ScSi2TaO8 in I-4 by HSE06+BSE => ground-state direct-exciton binding energy 0.906 eV, energy of the lowest optically active exciton 4.353 eV, refractive index at 589 nm including excitonic effects 2.188
Ta2Mn in I4/mcm by PBEsol => bulk modulus B0 222 GPa
WH in P6_3/mmc, -1.5% biaxial strain in the (0001) plane by TASK => density of electronic states g(E) within roughly 0.2 eV on either side of the Fermi level 0.312 states/eV per atom, average Fermi velocity 5.185 10⁵ m/s
Ba2RuZnN in P4/mmm by SevenNet-l3i5 (machine-learned potential) (remark: doubtful: it relaxed to a cell whose proportions differ from the given one's by over 8%) => bulk modulus B0 53 GPa
TiAg2In4 in P4/mmm by HISS => volume per atom 21 Å³/atom
Sb2Se2Te in R-3m, +4.5% shear strain between [11-20] and [0001] by r2SCAN+D3(BJ) => calculated minimum vertical band gap 0.515 eV
Sc3HfZr2Ni6 in C2/m by WC => calculated E_gap 0.0 eV
Sn3Se4 in Pbam by PBEsol => bulk modulus B0 28 GPa
CaPdSiN in P4/nmm by PET-OMAD-S (machine-learned potential) => Voigt–Reuss–Hill shear modulus 55.14 GPa, polycrystalline Young's modulus (Hill) 142.7 GPa, elastic tensor component C11 152.3 GPa, elastic tensor component C12 88.78 GPa, elastic tensor component C13 82.19 GPa, elastic tensor component C33 243.9 GPa
CaSn2Ge2 in C2/m by HSE06 => volume per atom 26 Å³/atom
Ga4BNP4 in R3m by HISS => calculated E_gap 0.9 eV
BaTiF6 in Cmme by PBEsol => formation energy from the elements -3.6 eV per atom
BaSr2O3 in Cmcm by r2SCAN => crystallographic density Dx 5.510 g cm⁻³, average nearest-neighbour interatomic distance 2.557 Å, cell parameter a 10.96 Å, lattice constant b 6.261 Å, c-axis length 6.333 Å, average distance between Ba and its 6 nearest neighbours 2.694 Å
Cs2Mg2PAs in P4mm by r2SCAN => electron effective mass m* 0.44 m₀
In2GaSb3 in Imm2 by PET-OMAD-S (machine-learned potential) => Voigt–Reuss–Hill shear modulus 22.09 GPa, polycrystalline Young's modulus (Hill) 56.90 GPa, ν_VRH 0.288, hardness (Vickers, empirical estimate) 3.336 GPa, speed of sound (longitudinal, polycrystalline) 3.619 km/s, aggregate shear-wave velocity VS 1.974 km/s
La3YS6 in P3m1, -1.5% biaxial strain in the (11-20) plane by r2SCAN50 => calculated minimum vertical band gap 5.438 eV
TaMnIrAl in F-43m, +0.75% uniaxial strain along [111] by MACE-MPA-0 (machine-learned potential) => frequency of the lowest Γ-point optical mode (negative values denote imaginary frequencies) 148.1 1/cm
GaAl2BSb4 in Pmm2 by r2SCAN => formation energy from the elements 0.0 eV per atom
PtRh4Au4 in I4/mmm by PBEsol => bulk modulus B0 222 GPa
BiMoN3 in Cmcm by PBEsol => frequency of the lowest Γ-point optical mode (negative values denote imaginary frequencies) -45.04 1/cm
TaNiAl in Imma, on the lattice of TaAgAl by optPBE-vdW => calculated E_gap 0.0 eV
NiCrF6 in R-3 by r2SCAN+SOC => calculated minimum vertical band gap 0.553 eV
TiO2 in I-4, on the lattice of GeO2 by evGW@r2SCAN => calculated minimum vertical band gap 7.785 eV; vs lab value: unstrained TiO2 (anatase, I41/amd): smallest direct gap 3.5 eV
Be2ZnHgS4 in P-42m, +1% biaxial strain in the (001) plane, other dimensions held by PET-OMAD-S (machine-learned potential) (remark: without LO-TO splitting) => ω_max(Γ) 530 1/cm